Calculated properties

CoNiSi4, (11-20) surface slab, approx. thickness: 9 Å, orientation: {110} (parent cubic basis), substitution: Ir for outermost Co
functional: PBEsol
work function: 5.02 eV

cubic Ni5Zr (F-43m), neutral zirconium on the nickel site (16-fold site), 24-atom supercell, Zr-rich conditions
functional: PET-OMat-S (machine-learned potential)
defect formation energy: -1.44 eV